According to r2SCAN+rVV10, Pb3Cs2Br8 (C2/m) has a CBM effective mass of 0.61 m₀. At the r²SCAN level, SnNi3Sb5 (P2/m) shows a Ni 3d partial density of states at the Fermi level per eV per Ni atom of 0.33, a Sn 5s partial density of states at the Fermi level per eV per Sn atom of 0.052, a Sn 5p partial density of states at the Fermi level per eV per Sn atom of 0.25, a Sb 5s partial density of states at the Fermi level per eV per Sb atom of 0.050 and a Sb 5p partial density of states at the Fermi level per eV per Sb atom of 0.31. At the r2SCAN+U+rVV10 level, CrCo3O8 (C2/m) shows an electron effective mass along [010] of 1.3 m₀, an electron effective mass at 3° from c* of 15 m₀ and an electron effective mass in a direction tilted 3 degrees from the a axis of 33 m₀. According to r2SCAN+U, NaCrGe2O6 (C2/c) has a magnetisation μ_0M of 0.31 T. According to r²SCAN, Nb2Ti3B6 (Cmmm) has a shear modulus of 212 GPa, a Young's modulus of 495 GPa, a Poisson's ratio ν of 0.17, a calculated density of 5.76 g cm⁻³, a bulk modulus under hydrostatic loading of 248 GPa and an A^U of 0.11. At the r2SCAN+rVV10 level, BiCa (C2/m) shows a Re ε_r at 633 nm wavelength of 14 and an ε″(633 nm) of 15. According to r²SCAN, OsAg6F12 (R-3) has a CBM effective mass of 38.00 m₀. According to r²SCAN, Cu2CaSi2 (P4/nmm) has an interband contribution to ε_2 at 0.5 eV of 50, an interband contribution to ε_2 at 0.75 eV of 26, an interband contribution to ε_2 at 1 eV of 19, an interband contribution to ε_2 at 1.25 eV of 15, an interband contribution to ε_2 at 1.5 eV of 13 and an interband contribution to ε_2 at 2 eV of 12. At the r²SCAN level, 99Ru Mössbauer spectroscopy of Ga3Ru2Ni (P4/mmm) shows a Ru isomer shift δ (vs. Ru metal) of -0.59 mm/s, a Ru quadrupole interaction eQV_zz of 0.05 mm/s, an EFG tensor eigenvalue V_zz for Ru of 0.67 ×10²¹ V/m² and an electric field gradient asymmetry η at the ruthenium nucleus of 0.00. According to r2SCAN+rVV10, NiGeTe4 (P2/m) has an interband contribution to ε_2 at 3 eV of 11 and an interband contribution to ε_2 at 5 eV of 6.6. According to r²SCAN, WFeIr6 (P4/mmm) has a B_0 of 342 GPa. According to r²SCAN, AgCuRh2Sc4 (R-3m) has an intraband plasma frequency of 5.31 eV, a √⟨v_F²⟩ of 5.54 ×10⁵ m/s, a figure of merit ρ_0λ of 10.1 ×10⁻¹⁶ Ω m², a lowest plasma frequency ω_p of 5.29 eV, a maximum plasma energy ħω_p of 5.32 eV and a ρλ product along the best axis of 10.0 ×10⁻¹⁶ Ω m². According to r2SCAN+U+rVV10, KTlNiCl6 (P-31c) has an electron mass m* in the basal (ab) plane of 1.5 m₀ and a c-axis electron effective mass of 3.8 m₀. According to r²SCAN, SnMgSrBa (F-43m) has a formation energy of -0.45 eV atom⁻¹. According to r²SCAN, Al2YLa2 (Immm) has a B_0 of 49 GPa. According to r2SCAN+U, NpKF6 (R-3m) has an average volume per atom of 26.1 Å³ per atom.